Computed values

[DFT (PBEsol)] InBSeF4 (F-43m): a-axis length = 7.206 Å, density = 4.980 g/cm3, mean nearest-neighbour (NN) spacing = 1.861 Å
[DFT (PBEsol)] hexagonal yttrium manganese cobalt oxide (Y2MnCoO6) (P-6m2), -2% biaxial strain in the (11-20) plane (remark: not the ground state; doubtful: the cells may differ in a second way, such as a distortion that only some of them made, so their differences needn't come from the stated change): a-axis length = 3.483 Å, density = 5.412 g/cm3, mean nearest-neighbour (NN) spacing = 1.923 Å, minimum first-shell coordination distance d_min of O = 1.807 Å, longest O–neighbour distance in the first coordination sphere = 2.601 Å, relative change in the (11-20) interplanar spacing = 3.158 %
[DFT (PBEsol)] orthorhombic tantalum vanadium oxide (TaV3O8) (Cmmm), -1.6% biaxial strain in the (100) plane: a-axis length = 6.526 Å, unit-cell parameter b = 6.418 Å, unit-cell edge length c = 5.707 Å, density = 6.416 g/cm3, mean nearest-neighbour (NN) spacing = 1.915 Å, minimum first-shell coordination distance d_min of Ta = 1.965 Å
[DFT (PBE)] monoclinic ordered Zr0.25Ti0.75Si (Pm), -2.4% biaxial strain in the (100) plane: a-axis length = 5.166 Å, unit-cell parameter b = 3.599 Å, unit-cell edge length c = 6.514 Å, density = 4.761 g/cm3, mean nearest-neighbour (NN) spacing = 2.485 Å, minimum first-shell coordination distance d_min of Si = 2.386 Å
[PBE+D3(BJ)] HfPtSe4 (P2/m), -3% biaxial strain in the (100) plane: a-axis length = 6.042 Å, unit-cell parameter b = 3.631 Å, unit-cell edge length c = 5.926 Å, density = 8.816 g/cm3, mean nearest-neighbour (NN) spacing = 2.568 Å, minimum first-shell coordination distance d_min of Hf = 2.637 Å
[DFT (PBEsol)] trigonal ordered Cd0.875Zn0.125S (P3m1), +1.6% biaxial strain in the (11-20) plane: a-axis length = 4.102 Å, unit-cell edge length c = 27.11 Å, density = 4.741 g/cm3, mean nearest-neighbour (NN) spacing = 2.490 Å, minimum first-shell coordination distance d_min of S = 2.338 Å, longest S–neighbour distance in the first coordination sphere = 2.541 Å
[r2SCAN meta-GGA] cubic lead zirconium ruthenium oxide (Pb2ZrRuO6) (Fm-3m), at 8 GPa: a-axis length = 7.990 Å, density = 9.150 g/cm3, mean nearest-neighbour (NN) spacing = 2.132 Å, smallest separation between any lead atom and another atom = 2.825 Å
[DFT (PBEsol)] orthorhombic intermetallic MnFePtPd (Cmmm), +1% biaxial strain in the (001) plane: a-axis length = 7.726 Å, unit-cell parameter b = 10.68 Å, unit-cell edge length c = 2.709 Å, density = 12.25 g/cm3, mean nearest-neighbour (NN) spacing = 2.622 Å, minimum first-shell coordination distance d_min of Mn = 2.666 Å
[DFT (PBE)] trigonal ordered Hg0.5Cd0.5Se (P3m1): a-axis length = 4.405 Å, unit-cell edge length c = 7.193 Å, density = 6.468 g/cm3, mean nearest-neighbour (NN) spacing = 2.692 Å, minimum first-shell coordination distance d_min of Cd = 2.685 Å, longest Cd–neighbour distance in the first coordination sphere = 2.691 Å
[DFT-LDA] monoclinic intermetallic NiCu (C2/m): a-axis length = 8.115 Å, unit-cell parameter b = 2.454 Å, unit-cell edge length c = 4.260 Å, density = 9.719 g/cm3, mean nearest-neighbour (NN) spacing = 2.417 Å, β (conventional cell) = 100.0 degrees
[DFT (PBE)] V4RuNi2Ge8 (P-4m2): a-axis length = 3.674 Å, unit-cell edge length c = 16.56 Å
[PBE+D3(BJ)] trigonal PtSnS2Se2 (P3m1): a-axis length = 3.708 Å, unit-cell edge length c = 10.76 Å, density = 6.946 g/cm3, mean nearest-neighbour (NN) spacing = 2.545 Å, minimum first-shell coordination distance d_min of S = 2.437 Å, longest S–neighbour distance in the first coordination sphere = 2.607 Å